{"formula": "TaN", "sg": "No. 187", "case": "copper impurity atoms dissolved, rich limits set by the pure elements or spontaneous vacancies, ignoring other compounds", "xc": "optB86b-vdW on r²SCAN geometries", "remark": "not checked against measurements; this route is in doubt", "equilibrium activation energy for diffusion by the interstitial mechanism, relative to its most stable site (Ta-rich limit) [eV]": 7.56, "equilibrium activation energy for diffusion by the interstitial mechanism, relative to its most stable site (N-rich limit) [eV]": 10.23}
{"formula": "Ta", "sg": "Im-3m", "case": "dissolved Co", "xc": "optB86b-vdW on r²SCAN geometries", "remark": "the same calculation in r2SCAN missed its lab check", "equilibrium E_a for interstitial diffusion, from the ground-state site [eV]": 2.53}
{"formula": "TaC", "sg": "No. 225", "case": "manganese impurity atoms dissolved, rich limits set by the pure elements or spontaneous vacancies, ignoring other compounds", "xc": "DFT (r2SCAN)", "remark": "not checked against measurements", "equilibrium activation energy for diffusion by the interstitial mechanism, relative to its most stable site (Ta-rich limit) [eV]": 6.98, "equilibrium activation energy for diffusion by the interstitial mechanism, relative to its most stable site (C-rich limit) [eV]": 7.61}
{"formula": "WN", "sg": "No. 221", "case": "lithium impurity atoms dissolved, rich limits set by the pure elements or spontaneous vacancies, ignoring other compounds", "xc": "RPBE on r²SCAN geometries", "remark": "not checked against measurements", "equilibrium activation energy for diffusion by the interstitial mechanism, relative to its most stable site (W-rich limit) [eV]": 6.83, "equilibrium activation energy for diffusion by the interstitial mechanism, relative to its most stable site (N-rich limit) [eV]": 6.83}